crystal, symmetry, functional, remark, result
intermetallic Nb6VFe, I4/mmm, r2SCAN meta-GGA, -, bulk modulus 164 GPa
silver lead plutonium chloride AgPbPuCl6, P4_2nm, r2SCAN+U, -, mean atomic volume 30.2 Å³ per atom
Pd3Au3In, R-3m, r2SCAN meta-GGA, -, D(E_F) 0.27 per eV per atom
cesium terbium hafnium telluride Cs2Tb2HfTe6, C2/m, r2SCAN+rVV10 shifted to the HSE06 gap, 4f levels left out, calculated energy difference ΔE (absorption onset minus band gap) 0.75 eV; photon energy at which the direct absorption coefficient reaches 10 μm⁻¹ 2.33 eV; optical absorption coefficient for vertical transitions at a wavelength of 589 nm 0.27 per μm; ideal solar cell efficiency for a 0.5 μm thick absorber with direct absorption only 11.7 %